C3Si2 in R3m
functional: GFN1-xTB (tight binding)
volume: 10.3 Å³ per atom

BaO6Ru2Sr in Fm-3m, under an applied pressure of 4 GPa
functional: AM05
remark: doubtful
volume: 12.1 Å³ per atom

N2TaW in P-6m2
functional: DFT (LDA)
volume: 10.2 Å³ per atom

ordered ZrSe0.75S0.25 in Pm-3m
functional: rev-vdW-DF2
volume: 19.8 Å³ per atom